Calculated properties

ScHf3N4 (space group #221), neutral Hf-site vacancy, 32-atom cell / LDA / density of electronic states g(E) within roughly 0.4 eV on either side of the Fermi level: 0.232 states/eV per atom
KMnF4 (space group P21/c), neutral K interstitial, 24-atom cell / LDA / total spin magnetic moment of the cell: 17 Bohr magnetons / largest atomic spin magnetic moment: 4.079 Bohr magnetons